DFT results

According to DFT-r2SCAN, the Σ7 (321)[-111] symmetric tilt grain boundary in fcc Cu (pulled along its normal at 0 K with the lateral lattice held, 50-site bicrystal 4.4 Å across at its narrowest with boundaries 12 Å apart) (remark: not checked against measurements) has a change in ideal tensile strength relative to the perfect crystal pulled the same way in its primitive cell of -30.2 %.